Computed values

Within DFT-r2SCAN, MgZnSe2 (I-42d) is found to have a polycrystalline shear modulus in the Voigt-Reuss-Hill approximation of 22.59 GPa, an aggregate Young's modulus Y (VRH) of 59.87 GPa, an elastic modulus C11 of 75.99 GPa, an elastic modulus C12 of 47.53 GPa and an elastic modulus C13 of 48.26 GPa.

Within mBEEF, the Hf-Co-Ga compound HfCo4Ga3 (I4/mmm) (remark: doubtful: it includes the strain energy of another functional's geometry) is found to have a heat of formation of -0.42 eV/atom.

MnP-type VS ([100] axis strained by +1.6%, remaining dimensions unchanged) was studied in DFT-PBEsol, where its N(E) within ~0.2 eV of EF equals 0.923 states/eV per atom, its strain energy per atom equals 2.449 meV/atom and its uniaxial stress (+ tensile, − compressive) equals 3.918 GPa.

Within PET-MAD-S 1.6 (machine-learned potential), Sn3Ge5Si6 (Cm) is found to have a lowest zone-center optical phonon frequency (negative if imaginary) of 40.98 cm⁻¹.

GaBN2 (P3m1) (ε_biax = +1% in the (0001) plane) was studied in DFT-PBEsol, where its conduction-band effective mass equals 0.37 m0.

Within rigid-ion Morse (force field), the titanium tin oxide TiSn2O6 (P312) is found to have a volume of 11.4 Å3/atom.

Within DFT-HSE06, TiZrCN (R3m) ([1-100] axis strained by -2.4%, remaining dimensions unchanged) is found to have a calculated energy gap of 0.00 eV.

PSF3 (Pmn21) (6 GPa) was studied in HSE06+D3, where its volume equals 14.4 Å3/atom.